Computed values

With r²SCAN+rVV10, we obtain for a Hf atom (bonded to 4 F, and to 3 O of the surface) of intact adsorbed HfF4 on OH-terminated amorphous HfO₂ (6.7 OH nm⁻²) (coverage 0.84 per nm²) (remark: one small patch, and a learned potential made the glass) a length of the shortest hafnium–fluorine bond of 1.95 Å, a d_max(Hf–F) of 2.11 Å, a distance from Hf to the nearest surface O atom of 2.16 Å, a d_max(Hf–O_surf) of 2.34 Å and a vertical distance above the highest heavy atom of the adsorbate-free surface of -1.8 Å.